Cr4BC (I422) | M11-L | density of states within about 0.2 eV of the Fermi level 0.737 states/eV per atom
Pd2MnGa (Fm-3m) | PBEsol | density of states within about 0.2 eV of the Fermi level 0.487 states/eV per atom | mean Fermi velocity 6.281 10⁵ m/s | spin polarisation near the Fermi level -19.79 % | largest spin moment on one atom 3.634 μB
TiMnRh2 (P4/mmm), on the lattice of ScMnRh2 | SCAN | density of states within about 0.2 eV of the Fermi level 0.231 states/eV per atom | mean Fermi velocity 3.895 10⁵ m/s | spin polarisation near the Fermi level -3.08 % | largest spin moment on one atom 3.930 μB
W3Pt (Pm-3n), lattice fixed to that of V3Pt | HSE06 (remark: doubtful) | density of states within about 0.2 eV of the Fermi level 0.543 states/eV per atom
CrRu3 (Imm2) | PBEsol | density of states within about 0.2 eV of the Fermi level 0.980 states/eV per atom | mean Fermi velocity 4.124 10⁵ m/s
Pd2Si (P-62m), -3% biaxial strain in (11-20), no Poisson relaxation | LDA | density of states within about 0.2 eV of the Fermi level 0.193 states/eV per atom
Nb2MoS2Se4 (P3m1) | rev-vdW-DF2 | density of states within about 0.2 eV of the Fermi level 0.606 states/eV per atom
hexagonal close-packed Ru, (0001) in-plane biaxial strain of -1.6% | GW (G₀W₀@PBEsol) | density of states within about 0.2 eV of the Fermi level 0.746 states/eV per atom | mean Fermi velocity 6.892 10⁵ m/s